Calculated properties

Formula  Functional  Remark  Enthalpy of reaction at 298 K [kJ mol⁻¹]
gas-phase reaction In(OEt) → In(OH) + C2H4  r2SCAN-D4//PBE0-D3(BJ)  not checked against measurements  61.0